DFT results

Formula & Symmetry & Case & Method & Ionization potential (IP) [eV] \\
\hline
Ba2LaRhO6 & Fm-3m & (110) surface, 6.0 Å film & PBEsol & 3.55 \\